Q: What does rev-vdW-DF2 give for orthorhombic PbSnSe₂ (space group Amm2, No. 38)?
A: The V/N is 27.8 A^3/atom.

Task: estimate the DFT (PBEsol) result for tetragonal CdMnOS (space group P4/nmm, No. 129) (lattice fixed to that of CdCoOS).
Answer: N(E) within ~0.2 eV of EF 0.433 states/eV per atom, spin polarization around the Fermi energy -4.62 % and largest atomic spin magnetic moment 3.536 Bohr magnetons